dissociation of adsorbed HCHO into adsorbed HCO and H on F-precovered Ru(0001) (11.8 F atoms per nm²), 1.02 nm² surface supercell; harmonic transition-state theory on rev-vdW-DF2 (remark: this method missed its lab check on clean surfaces' barriers; the barrier may be far too high, as the path may not begin at the reactant's lowest pose); log10 of the forward rate constant in s⁻¹ (200 °C): 3.3; log10 of the forward rate constant in s⁻¹ (300 °C): 5.1; log10 of the forward rate constant in s⁻¹ (400 °C): 6.3; log10 of the backward rate constant in s⁻¹ (300 °C, per site at unit coverages): 12.4
reaction MoO2Cl2* → MoOCl2* + O* on Si-terminated Mo3Si(110) precovered with 7.4 CH3 per nm², 1.35 nm² surface supercell; harmonic transition-state theory on optB88-vdW//rev-vdW-DF2 (remark: the same calculation in rev-vdW-DF2 missed its lab check on clean surfaces' barriers; the surface itself rearranges; the layer rearranges into a higher form than its reference, and a lower one may exist; the layer has a lower arrangement that the search missed; the barrier may be far too high, as the path may not begin at the reactant's lowest pose; the barrier may be far too high, as the top wasn't joined to the reactant; no saddle, as the path falls straight to the products; may be too fast, as any rise to the separated fragments isn't counted); log10 of the forward rate constant in s⁻¹ (200 °C): 3.9; log10 of the forward rate constant in s⁻¹ (300 °C): 5.4; log10 of the forward rate constant in s⁻¹ (400 °C): 6.4
the reaction HCOOH* → CHOH* + O* on Mo(321) precovered with 1.2 PhEt per nm², 1.67 nm² cell, PhEt: ethylbenzene; harmonic transition-state theory on optB88-vdW//rev-vdW-DF2 (remark: the same calculation in rev-vdW-DF2 missed its lab check on clean surfaces' barriers); log10 of the forward rate constant in s⁻¹ (200 °C): 9.9; log10 of the forward rate constant in s⁻¹ (300 °C): 10.4; log10 of the forward rate constant in s⁻¹ (400 °C): 10.8; log10 of the backward rate constant in s⁻¹ (300 °C, per site at unit coverages): -0.7
Al(CH3)2Cl* scission to Al(CH3)2* + Cl* on Al-terminated RuAl (100) precovered by 5.6 Cl nm⁻², 1.07 nm² surface supercell; harmonic transition-state theory on optB88-vdW//rev-vdW-DF2 (remark: the same calculation in rev-vdW-DF2 missed its lab check on clean surfaces' barriers; the search may have missed a lower arrangement of the layer; only an estimate, as no saddle converged; may be too fast, as any rise to the separated fragments isn't counted); log10 of the forward rate constant in s⁻¹ (200 °C): 1.9; log10 of the forward rate constant in s⁻¹ (300 °C): 3.9; log10 of the forward rate constant in s⁻¹ (400 °C): 5.2